Within r2SCAN+rVV10, trigonal ZnCdTeSe in P3m1 is found to have a nearest neighbours (Zn–Se) of 2.56 Å, a nearest neighbours (Cd–Se) of 2.62 Å and a nearest neighbours (Zn–Te) of 2.63 Å. orthorhombic Pt$_{4}$Mg$_{4}$Sr$_{3}$ in Immm was studied in DFT-r2SCAN, where its permittivity at 633 nm (ε1) equals -5.7 and its permittivity at 633 nm (ε2) equals 15. Within DFT-r2SCAN, tetragonal Al$_{5}$Mn$_{2}$Ta in I4/mmm is found to have a states at Fermi level with spin-orbit coupling of 0.48 per eV per atom and a cohesive energy with spin-orbit coupling of 4.30 eV/atom. Within r2SCAN+rVV10, SrAl2Po4 in Cccm is found to have a mean Bader basin volume (Sr) of 22.2 Å³, a mean Bader basin volume (Al) of 10.1 Å³ and a mean Bader basin volume (Po) of 51.0 Å³.